First-principles data

Au2CuAlTe4 in Aem2 by PET-OMat-S (machine-learned potential) -> transverse speed of sound in a polycrystal 1.233 km/s, elastic Debye temperature 134.9 K
YZr2Al4 in I4/mmm by DFT-PBEsol -> volume 20.1 Å³ per atom
Ir2In5 in C2/c by DFT-r2SCAN -> computed band gap 0.00 eV
Ga2AlPSe3 in Cm, keeping the Ga2AlAsSe3 lattice by LAK -> electron effective mass 0.17 electron masses
titanium monosilicide in Cmmm, ε_[001] = +0.5%, uniaxial by DFT-PBEsol (remark: without LO-TO splitting) -> highest zone-center phonon 361 cm⁻¹
V2Ti2S5Se3 in Pm, keeping the V2Sn2S5Se3 lattice by rev-vdW-DF2 -> density of states within about 0.4 eV of the Fermi level 0.612 states/eV per atom, spin polarisation near the Fermi level 65.39 %, largest spin moment on one atom 1.131 μB
lanthanum yttrium oxide in R-3, ordered R-3 structure with 50% unlike-atom pairs by SevenNet-l3i5+D3(BJ) (machine-learned potential) (remark: doubtful: a label or description may not fit the structure that was computed) -> energy relative to the R-3 order with 61% unlike pairs 25.46 meV/atom
VSn3S3Se5 in Pm by rev-vdW-DF2 -> volume 24.2 Å³ per atom